First-principles data

a-InGaO (In:Ga = 1:2), O atom (neighbours Ga at 1.83 Å (which has 4 O), Ga at 1.85 Å (4 O), In at 2.53 Å (6 O); 2.79 Å from the defect) at an O vacancy (charge +2; the missing O was bonded to 1 In and 3 Ga; nearest metals Ga at 1.8 Å, Ga at 2.3 Å, In at 2.8 Å, Ga at 3.2 Å and Ga at 3.5 Å) by DFT (r2SCAN) (remark: not checked against measurements; a learned potential made the glass; without the cell's charged background, about 0.2 eV higher per unit of positive charge; with the core hole its sign may differ) → initial-state O 1s core-level shift (CLS) from the mean O binding energy in the defect-free film -0.10 eV, ΔEB(O 1s, initial state) with respect to the same site in the defect-free cell -0.41 eV
amorphous oxide with a metal composition of In:Ga:Zn = 1:4:1, O atom (bonded to 1 In and 2 Ga; to 2 In and 2 Ga without the defect; 3.10 Å from the defect) at an O vacancy (charge 0; the missing O was bonded to 3 Ga; nearest metals Ga at 1.2 Å, Ga at 1.7 Å, Ga at 3.0 Å, Zn at 3.1 Å and Ga at 3.5 Å) by DFT (r2SCAN) (remark: not checked against measurements; a learned potential made the glass; with the core hole its sign may differ) → initial-state O 1s core-level shift (CLS) from the mean O binding energy in the defect-free film 0.20 eV, ΔEB(O 1s, initial state) with respect to the same site in the defect-free cell -0.07 eV